Simulation summary

According to r²SCAN, amorphous W39Si23N38 with one added Ti atom (relaxed from the largest voids, mean over sites) (remark: this method missed its lab check; a learned potential made the glass; an estimate, as the glass settled further at some sites; the glass settled further at some sites; single hops understate the barrier to diffusion) has a saddle-point solution energy of the lowest-barrier hop vs. bulk Ti of 0.05 eV. According to RPBE on r2SCAN geometries, amorphous Ta36Si14N50 with one added Na atom (relaxed from the largest voids, mean over sites) (remark: the same calculation in r2SCAN missed its lab check; a learned potential made the glass; the glass settled further at some sites; an estimate, as the glass settled further at some sites; other atoms move most in some hops; single hops understate the barrier to diffusion) has a saddle-point solution energy of the lowest-barrier hop vs. bulk Na of 2.40 eV. According to PBEsol on r2SCAN geometries, amorphous Ta36Si14N50 with one added Pt atom (relaxed from the largest voids, mean over sites) (remark: the same calculation in r2SCAN missed its lab check; a learned potential made the glass; the glass settled further at some sites; an estimate, as the glass settled further at some sites; single hops understate the barrier to diffusion) has a saddle-point solution energy of the lowest-barrier hop vs. bulk Pt of 1.38 eV.